Simulation summary

KBr (100)/InSb (100); r²SCAN+rVV10; work of separation 0.302 J/m²; shortest distance across 3.17 Å; interface dipole -1.14 eV
Pt (100)/PbClF (001) stack; r²SCAN+rVV10 with HSE06 band edges (remark: this method failed a lab check: a barrier's change between two metals on one substrate); electron barrier 1.53 eV; hole barrier 2.76 eV
trigonal Si3N4 (10-10)/La3TaO7 (001); r²SCAN+rVV10; work of separation 2.72 J/m²; shortest distance across 1.61 Å
Y on a SiGe (001) substrate; r²SCAN with HSE06 band edges; electron barrier 0.232 eV; hole barrier 0.802 eV
Ga0.5In0.5As/AlSb0.3125As0.6875 heterojunction (substrate: In0.375Ga0.625As(001)); HSE06 + spin-orbit coupling; electron barrier from the first layer into the second 0.722 eV; hole barrier from the first layer into the second 0.169 eV; calculated first layer's gap 0.708 eV; calculated second layer's gap 1.60 eV
TiSi2 (001) (Fddd)/CaS (100); r²SCAN+rVV10; shortest distance across 2.57 Å; interface dipole 0.867 eV
Pd3P in Pnma, (021) surface; DFT (r2SCAN); work function 4.90 eV
Cd7PbTe8 in F-43m; r²SCAN+rVV10; formation energy -0.45 eV/atom
R-3m KYS2(0001) on R-3m RbErS2(0001), fit 2; r²SCAN+rVV10 with HSE06 band edges (remark: 4f levels left out); valence offset (film less substrate) -0.0543 eV; conduction offset (film less substrate) 0.0349 eV
Ir2HfIn in I4/mmm; DFT (r2SCAN); shear modulus 106 GPa; Young's modulus 273 GPa
InGaAs2 (112) [zincblende (110)]/ZnGa2O4 (110); r²SCAN+rVV10; work of separation 1.21 J/m²; shortest distance across 1.95 Å; interface dipole -0.426 eV
NdOBr (001)/LaOBr (001); r²SCAN+rVV10; work of separation 0.500 J/m²; shortest distance across 3.50 Å; interface dipole 0.118 eV